First-principles data

- monoclinic NbAs2(20-1) on a rhombohedral GeSb2Te4(0001) substrate: r²SCAN+rVV10 shortest distance across 2.90 Å, interface dipole 0.72 eV
- NiSi0.5Ge0.5(10-1) ∥ Si0.5Ge0.5(111) interface: HSE06 (remark: an idealized interface; the same calculation in r2SCAN failed its lab check) electron barrier 0.48 eV, hole barrier 0.44 eV
- Rh(111) on LaScO3(001) (orthorhombic perovskite structure): r²SCAN+rVV10 (remark: this method failed a lab check: a work of adhesion's change between two substrates) work of separation 1.67 J/m², work of adhesion (at most twice the metal's surface energy) 1.67 J/m², contact angle 112 degrees
- RuSb/Si(001) Schottky contact: r²SCAN interface energy 0.01 J/m²